Calculated properties

[LAK on r2SCAN geometries] Si₃Ge (P-4m2) with a substitutional Sb concentration of 1.9×10²⁰/cm³ (0.521% of Si lattice sites), ordered alloy host, neutral periodic dopants, site surrounded by 2 Si and 2 Ge, undoped r2SCAN lattice kept, Wyckoff site symmetry mm2, no SOC (remark: the same calculation in HSE06 missed its lab check; another form is close in energy, and other methods may prefer it; the sampled k-points may miss some valleys): optical effective mass m*_opt of the dopant-free host with as many extra electrons and a uniform neutralizing background = 0.444 m_0, bare plasma frequency ωp of the dopant-free host with equally many electrons in jellium = 0.765 eV
[rev-vdW-DF2//r2SCAN+rVV10] α-quartz SiO2(0001) with 9.7 F per nm², after adsorbing 4.2 HF per nm², removal of one surface atom as H2O(g), 1.44 nm² cell (remark: not checked against measurements; a rebuilt layer, which a real surface needn't reach; an upper bound): lowest-energy removal cost among the sites examined, any ligands taken off the surface = 0.70 eV
[PBEsol ΔSCF on r2SCAN+rVV10 geometries] pristine (1̄11) facet of m-ZrO₂, Cl atom (in CH3Cl2Si; bonded to Si, and to Zr of the surface; one of 2 alike) of reacted SiMeCl3 (split into CH3Cl2Si (on O and Zr) and Cl (on Zr)), adsorbed at a surface density of 0.75 × 10¹⁴ per cm² (remark: its lab check passed, but had no case like this; other products may be lower): Cl 2p3/2 core-level binding energy (CLBE, from the surface's pre-adsorption vacuum level, aligned to one measured peak) = 205.33 eV
[PBEsol on r2SCAN geometries] hexagonal NbN [#187], Ag interstitial (remark: not checked against measurements; a lower, disordered structure isn't counted): solution energy of Ag relative to bulk Ag = 13.33 eV
[RPBE//rev-vdW-DF2] CCHCC adsorbed on Al/Ir-terminated IrAl(110) precovered with 15.6 Al per nm², 1.02 nm² cell (remark: the same calculation in rev-vdW-DF2 missed its lab check on clean surfaces; an adsorbed state may be short-lived): E_f (vs. CH₄(g), H₂(g)) = 7.47 eV, change in adsorption energy relative to the clean surface (positive = weaker binding) = -0.25 eV
[r2SCAN] Si(110), with one H on each top Si atom, then modified (added H: 3.2 per nm²), recoil ejection of H from the surface, kick along the outward normal to the H atom, which has 1 H-Si bond to the surface and is outermost, 1.25 nm² cell at 0 K (remark: Bader's method divides the host's own bonds unreliably): mean Bader charge on the bonded Si neighbors before the kick = 1.93 e
[PBEsol ΔSCF on HSE06 geometries] Al₂O₃/Al₀.₂₅Ga₀.₇₅N(0001), O atom (bonded to 2 Al at 1.82 to 1.84 Å and 1 Ga at 1.91 Å; 3.7 Å from the defect's centre; 0.9 Å into the amorphous Al2O3 from the interface at the Ga face (0001) of Al0.25Ga0.75N) at interstitial H (charge +1; 0.7 Å into the amorphous Al2O3 from the interface at the Ga face (0001) of Al0.25Ga0.75N) in a stack (remark: atoms' shifts narrowly missed their lab check; one small model of the interface; the glass has partly ordered; a bond of the stack has broken): ΔBE (O 1s, same atom, with defect minus without) = 0.30 eV, initial-state component of the O 1s CLS vs. the same atom in the defect-free cell = 0.31 eV, final-state term of ΔEB(O 1s) relative to the same atom in the defect-free model = -0.01 eV
[rev-vdW-DF2] PtSSe (Se-Pt-S from the bottom) on PtS₂ bilayer with both layers on AbC sites, stacking notation starts at the bottom, capitals mark anions, common in-plane lattice imposed on the layers (remark: not checked against measurements): VBM relative to the vacuum level above = -6.187 eV, CBM vs. vacuum (top surface) = -5.411 eV